crystal & symmetry & system & method & E_surf [J/m2] \\
\hline
cubic MgNbCo2 & Fm-3m & (110) face, 8.4 Å film & DFT (PBEsol) & 2.0 \\
WTi2VC4 & R3m & (11-20) surface, 7.5 Å film & DFT (PBEsol) & 3.4 \\